Calculations on an ordered monolayer of the sulfonic acid C6H6O3S (R-SO3H → RSO3* + ½ H2, R = phenyl) on Ag(111) (clean surface) (surface density 3.97 molecules per nm², 2 in each cell) with rev-vdW-DF2 (remark: this kind of calculation missed its lab check) yield a height of the monolayer's topmost atom above that of the uncoated surface, excluding hydrogen atoms of 7.2 Å.
Calculations on an ordered monolayer of the carboxylic acid C13H23F3O2 (R-COOH → RCOO* + ½ H2, R = 12,12,12-trifluorododecyl) on unfunctionalized NiAl(110) (surface density 2.89 molecules per nm², 1 in each cell) with rev-vdW-DF2 (remark: this kind of calculation missed its lab check) yield a height of the monolayer's topmost atom above that of the uncoated surface, excluding hydrogen atoms of 12.3 Å.
Calculations on an ordered monolayer of the carboxylic acid C12H24O2 (R-COOH → RCOO* + ½ H2, R = undecyl) on bare RuAl(110) (5.32 molecules per nm², 2 per cell) with rev-vdW-DF2 (remark: this kind of calculation missed its lab check; r2SCAN+rVV10's magnetism here may be an artefact) yield a height of the monolayer's topmost atom above that of the uncoated surface, excluding hydrogen atoms of 15.4 Å.
Calculations on an ordered monolayer of the sulfonic acid C6H6O3S (R-SO3H → RSO3* + H*, R = phenyl, H* on a surface anion) on bare rutile TiO2(110) (5.23 molecules per nm², 2 per cell) with rev-vdW-DF2 (remark: this kind of calculation missed its lab check; sensitive to the slab's thickness; not every molecule is bonded to the surface; protons moved, so the layer isn't quite the equation's product) yield a height of the monolayer's topmost atom above that of the uncoated surface, excluding hydrogen atoms of 6.5 Å.
Calculations on an ordered monolayer of the phosphonic acid C2H7O3P (R-PO(OH)2 → RPO3H* + H*, R = ethyl, H* on a surface anion) on bare AlN(10-10) (2.59 molecules per nm², 2 per cell) with rev-vdW-DF2 (remark: this kind of calculation missed its lab check; protons moved, so the layer isn't quite the equation's product) yield a height of the monolayer's topmost atom above that of the uncoated surface, excluding hydrogen atoms of 4.1 Å.
With rev-vdW-DF2, we obtain for an ordered monolayer of the phosphonic acid C7H9O3P (R-PO(OH)2 → RPO3H* + ½ H2, R = benzyl) on Au(111) (clean surface) (surface density 3.43 molecules per nm², 1 in each cell) (remark: this kind of calculation missed its lab check; without the herringbone reconstruction) a height of the monolayer's topmost atom above that of the uncoated surface, excluding hydrogen atoms of 7.0 Å.
Calculations on an ordered monolayer of the carboxylic acid C5H10O2 (R-COOH → RCOO* + H*, R = butyl, H* on a surface anion) on unfunctionalized GaN(10-10) (surface density 2.43 molecules per nm², 2 in each cell) with rev-vdW-DF2 (remark: this kind of calculation missed its lab check) yield a height of the monolayer's topmost atom above that of the uncoated surface, excluding hydrogen atoms of 4.0 Å.
With rev-vdW-DF2, we obtain for an ordered monolayer of the sulfonic acid C4H10O3S (R-SO3H → RSO3* + ½ H2, R = butyl) on Cu(100) (clean surface) (surface density 5.26 molecules per nm², 2 in each cell) (remark: this kind of calculation missed its lab check) a height of the monolayer's topmost atom above that of the uncoated surface, excluding hydrogen atoms of 7.4 Å.